First-principles data

When Si2H6 adsorbed on Ge(100)-(2×1), with one H on each dimer atom (1.28 nm² cell) is calculated with r2SCAN+rVV10, the shortest distance from the molecule's Si to the surface's H is 2.84 Å.